We ran r²SCAN+rVV10 on Tl3VSe4 [I-43m] and found that its volume is 29.0 Å³/atom.
We ran r²SCAN+rVV10 on Hf2Sn [P63/mmc] and found that its volume is 21.1 Å³/atom.
We ran HSE06 on DyO(NO3) [Aem2] and found that its volume is 14.0 Å³/atom.
When Nb3GeC [Cmcm] is calculated with r2SCAN, the volume is 14.8 Å³/atom.
When Ba4Pd5PtP6 [Immm] is calculated with r2SCAN, the volume is 20.7 Å³/atom.
When AlGeTe [R-3m] is calculated with r²SCAN+rVV10, the volume is 28.1 Å³/atom.
When Sr2Ti3O8 [Cmmm] is calculated with HSE06, the volume is 11.6 Å³/atom.
When CrV2Te4 [C2/m] is calculated with r2SCAN, the volume is 24.6 Å³/atom.
We ran r²SCANh on W2O5 [Cmmm] and found that its volume is 13.1 Å³/atom.
When ScSbTe [Pnma] is calculated with HSEsol, the volume is 24.4 Å³/atom.
When PbHoCuSe3 [Pnma] is calculated with r²SCAN+rVV10, the volume is 23.6 Å³/atom.
We ran r2SCAN on Ba3Ag3Au2 [Cmcm] and found that its volume is 31.0 Å³/atom.